Computed values

KLiS (P4/nmm, tetragonal) by AFQMC on cohesion (against r2SCAN+rVV10) → AFQMC correction to E_coh -0.04 eV/atom
FeSi-type RuSi by AFQMC on cohesion (against r2SCAN) → AFQMC correction to E_coh 0.34 eV/atom
BaAgTeF (P4/nmm) by AFQMC on cohesion (against r2SCAN+rVV10) → AFQMC correction to E_coh -0.25 eV/atom
K2Na2ZnP2 (R-3m, rhombohedral) by AFQMC on cohesion (against r2SCAN) → AFQMC correction to E_coh -0.02 eV/atom
NaAgF2 (R-3m, rhombohedral) by AFQMC on cohesion (against r2SCAN) → AFQMC correction to E_coh 0.01 eV/atom
Al2SiSe (I-42d, tetragonal) by AFQMC on cohesion (against r2SCAN) → AFQMC correction to E_coh 0.06 eV/atom
xenotime YPO4 (I41/amd) by AFQMC on cohesion (against r2SCAN) → AFQMC correction to E_coh 0.03 eV/atom
NaInS2 (R-3m) by AFQMC on cohesion (against r2SCAN) → AFQMC correction to E_coh 0.11 eV/atom
Sr3CaS4 (Cmmm) by AFQMC on cohesion (against r2SCAN) → AFQMC correction to E_coh -0.03 eV/atom
ordered In0.5Al0.5N (Pmc2_1, orthorhombic) by AFQMC on cohesion (against r2SCAN) → AFQMC correction to E_coh 0.08 eV/atom
Ag2BeSiSe4 (I-4, tetragonal) by AFQMC on cohesion (against r2SCAN) → AFQMC correction to E_coh 0.05 eV/atom
AlSiS (Cmcm, orthorhombic) by AFQMC on cohesion (against r2SCAN) → AFQMC correction to E_coh 0.07 eV/atom